Calculated properties

monoclinic InIrO$_{4}$ in P2$_{1}$/c was studied in r2SCAN, where its bulk modulus K equals 205 GPa.

Within r2SCAN+rVV10, cubic In$_{4}$GeSe$_{4}$ in Pa$\bar{3}$ is found to have a bulk modulus K of 33 GPa.

LaMn2Ge2 in I4/mmm was studied in r2SCAN, where its bulk modulus K equals 79 GPa.

Within r2SCAN, hexagonal Fe$_{3}$InGe$_{2}$ in P6/mmm is found to have a bulk modulus K of 118 GPa.

hexagonal HfTa$_{2}$GeC$_{2}$ in P6$_{3}$/mmc was studied in r2SCAN, where its bulk modulus K equals 232 GPa.

Within r2SCAN, tetragonal Nb$_{7}$W in I4/mmm is found to have a bulk modulus K of 188 GPa.

Within r2SCAN+rVV10, BaZrF6 in P21/c is found to have a bulk modulus K of 59 GPa.

Within r2SCAN+U, Ca3CdFe12Ti16O48 in R3 is found to have a bulk modulus K of 207 GPa.

Within r2SCAN, antiperovskite Sr$_{3}$SbN in Pm$\bar{3}$m is found to have a bulk modulus K of 50 GPa.

Within r2SCAN, tetragonal Ti$_{7}$PtAl$_{24}$ in P4/mmm is found to have a bulk modulus K of 118 GPa.

orthorhombic Ba$_{3}$Pd$_{2}$Cu in Pnma was studied in r2SCAN+rVV10, where its bulk modulus K equals 29 GPa.

Within r2SCAN+U, triclinic NiAlW$_{2}$O$_{8}$ in P1 is found to have a bulk modulus K of 205 GPa.

Within r2SCAN, cubic Sr$_{3}$Ni$_{4}$Zn$_{4}$ in I$\bar{4}$3m is found to have a bulk modulus K of 68 GPa.

Within r2SCAN, cubic CrRh$_{3}$ in Pm$\bar{3}$m is found to have a bulk modulus K of 241 GPa.

Within r2SCAN, tetragonal Fe$_{4}$CoSi in P4/mmm is found to have a bulk modulus K of 198 GPa.

orthorhombic ZrCoGe$_{3}$ in Pbcm was studied in r2SCAN, where its bulk modulus K equals 129 GPa.

Within r2SCAN, trigonal CuAl$_{35}$As$_{36}$ in P$\bar{3}$m1 is found to have a bulk modulus K of 93 GPa.

α-Ta$_{5}$Si$_{3}$ in I4/mcm was studied in r2SCAN, where its bulk modulus K equals 230 GPa.

CuTaF6 in R-3 was studied in r2SCAN+rVV10, where its bulk modulus K equals 27 GPa.

scheelite-type NaYMo$_{2}$O$_{8}$ in I$\bar{4}$ was studied in r2SCAN, where its bulk modulus K equals 85 GPa.

Within r2SCAN, tetragonal MgNbPt$_{2}$ in P4/mmm is found to have a bulk modulus K of 177 GPa.

monoclinic AgBiTe in C2/m was studied in r2SCAN+rVV10, where its bulk modulus K equals 24 GPa.

Within r2SCAN, rhombohedral ordered Hf$_{0.75}$Ti$_{0.25}$N in R$\bar{3}$m is found to have a bulk modulus K of 277 GPa.

monoclinic Ca$_{2}$RhZn in P2$_{1}$/m was studied in r2SCAN, where its bulk modulus K equals 44 GPa.

PrFeSi in P4/nmm was studied in r2SCAN, where its bulk modulus K equals 74 GPa.

orthorhombic LiGe$_{3}$P$_{3}$ in Pbam was studied in r2SCAN, where its bulk modulus K equals 36 GPa.

Within r2SCAN, triclinic Ti$_{4}$BN$_{2}$ in P$\bar{1}$ is found to have a bulk modulus K of 216 GPa.

Within r2SCAN+U, orthorhombic LiNiVO$_{4}$ in Imma is found to have a bulk modulus K of 139 GPa.

Hf4Al3 in P6/mmm was studied in r2SCAN, where its bulk modulus K equals 123 GPa.

Within r2SCAN, Na5YO4 in Pbca is found to have a bulk modulus K of 52 GPa.

Within LDA, Pt5Te4 in P21/c is found to have a bulk modulus K of 142 GPa.

orthorhombic ZnGaPS in Pmn2$_{1}$ was studied in r2SCAN, where its bulk modulus K equals 82 GPa.